* Nb3Ta6Te2S3 (space group P21/m): r²SCAN+rVV10 ΔEf -0.64 eV/atom
* WC-type VN (space group P-6m2), (20-21) surface: r2SCAN meta-GGA surface formation energy 3.25 J m⁻²